According to DFT-PBEsol, a neutral vacant Ge site (VGe) (site 2 of 2) in YGe2TaO8 [I-4m2] (pure-element reservoirs, 36-atom supercell) has a formation energy E_f of 10.78 eV.
At the DFT-PBEsol level, a neutral Se vacancy in LiAlSe2 [I-42d] (32-atom cell, from the pure elements) shows a formation energy E_f of 3.13 eV.
At the PET-OMat-S (machine-learned potential) level, a neutral vacant Rb site (VRb) in cesium rubidium cadmium phosphide (CsRbCd2P2) [P-3m1] (pure-element reservoirs, 24-atom supercell) shows a formation energy E_f of 1.59 eV.
According to optB86b-vdW, a neutral vacant Cu site (VCu) in Ru-Co-Cu-Al compound RuCo2CuAl4 [R-3m] (pure-element reservoirs, 32-atom supercell) (remark: doubtful: it includes the strain energy of another functional's geometry) has a formation energy E_f of 0.26 eV.
At the MACE-MPA-0 (machine-learned potential) level, a neutral Mn-on-Si antisite (MnSi) in manganese palladium silicide (MnPd5Si) [P4/mmm] (pure-element reservoirs, 28-atom supercell) shows a formation energy E_f of 2.79 eV.
At the DFT-HSE06 level, a neutral Sb-on-Ga antisite (SbGa) in hafnium gallium antimonide (Hf5Ga2Sb) [Fmmm] (pure-element reservoirs, 32-atom supercell) (remark: doubtful: it includes the strain energy of another functional's geometry) shows a formation energy E_f of -0.44 eV.
At the r2SCAN+rVV10 level, a neutral Pb self-interstitial (Pb_i) in iridium cobalt lead oxide (IrCoPbO6) [P312] (pure-element reservoirs, 27-atom supercell) (remark: doubtful: it includes the strain energy of another functional's geometry) shows a formation energy E_f of -0.35 eV.
According to MACE-MPA-0 (machine-learned potential), a neutral He interstitial (He_i) in ruthenium silver oxide (RuAgO4) [C2/c] (pure-element reservoirs, 24-atom supercell) has a formation energy E_f of 0.84 eV.
According to DFT-PBEsol, a neutral vanadium self-interstitial in V-Pd-Au compound VPd3Au12 [P4/mmm] (pure-element reservoirs, 32-atom supercell) (remark: doubtful: the pseudopotential, basis or grid may have caused an error) has a formation energy E_f of 2.72 eV.
According to DFT (LDA), a neutral Bi self-interstitial (Bi_i) in BiYO2I2 [P4mm] (pure-element reservoirs, 24-atom supercell) has a formation energy E_f of 5.06 eV.
According to PET-MAD-S 1.6 (machine-learned potential), a neutral vacant In site (VIn) (site 2 of 2) in ordered Sc0.625In0.375N [P2/m] (pure-element reservoirs, 32-atom supercell) has a formation energy E_f of 5.17 eV.
At the PET-OMAD-S (machine-learned potential) level, a neutral vacant Sn site (VSn) (site 2 of 3) in Mg-La-Sn compound MgLa2Sn8 [P4/mmm] (pure-element reservoirs, 33-atom supercell) shows a formation energy E_f of 0.57 eV.